DFT results

PBEsol run on Pb5MgSeTe5 in No. 156 finished: formation enthalpy = -0.5 eV atom⁻¹
HSE06@PBE run on PtSSe in No. 186 finished: calculated bandgap = 0.9 eV
PBEsol run on La2FeO4 in No. 139 finished: volumetric mass density = 7.269 g/cm3, mean nearest-neighbor separation = 2.131 Å, a = 3.756 Å, unit cell dimension c = 12.88 Å, mean bond length between the Fe site and its 4 nearest neighbours = 1.878 Å
WC run on Cd3Zn2Se2Te3 in No. 160 finished: conduction-band effective mass = 0.06 m0
PBEsol run on B7N5P2 in No. 119 (remark: doubtful) finished: hole effective mass (harmonic mean over directions) = 0.422 m0
optPBE-vdW run on beta-ditantalum nitride, [1-100] axis strained uniaxially by +1.2% finished: atomic volume = 14 Å3/atom
PBEsol run on PbHfS3 in No. 161 (remark: doubtful) finished: conduction-band effective mass = 0.38 m0
r2SCAN run on Cs2CuIrCl6 in Fm-3m finished: formation enthalpy = -1.3 eV atom⁻¹
MACE-MPA-0 (machine-learned potential) run on Hf3NbRu3Co in No. 38 finished: polycrystalline shear modulus in the Voigt-Reuss-Hill approximation = 60.62 GPa, E_Hill = 163.6 GPa, isotropic Poisson ratio (VRH) = 0.349, aggregate compressional wave velocity VP = 4.571 km s⁻¹, shear sound speed (polycrystalline) = 2.201 km s⁻¹, ΘD (elastic) = 289.8 K
PBEsol run on NbSiC2 in P63mc finished: DOS near EF (about ±0.2 eV) = 0.414 states/eV per atom
HSE06 run on Sc3IrO6 in No. 148, +1% (0001) biaxial strain, out-of-plane dimension fixed finished: calculated bandgap = 3.8 eV
HISS run on C16H6F4N2O2 in No. 14, under 6 GPa pressure (remark: doubtful) finished: conduction-band effective mass = 2.19 m0
r2SCAN run on MgZr3N4 in No. 221 (remark: doubtful) finished: second-order elastic constant C11 = 491.6 GPa, isotropic Poisson ratio (VRH) = 0.214, aggregate compressional wave velocity VP = 8.688 km s⁻¹
HSE12s run on GeSi7C2 in No. 44, applied [010]–[001] shear of +2.25% finished: calculated bandgap = 0.0 eV
SOGGA run on U2NBiS2 in P-4m2 finished: calculated bandgap = 0.0 eV
r2SCAN run on Nb2Pd4InGa in No. 47, applied [001]–[100] shear of +2.25% finished: DOS near EF (about ±0.2 eV) = 0.612 states/eV per atom, energy difference ΔE with respect to the unstrained lattice = 2.323 meV per atom, tangential stress = 2.049 GPa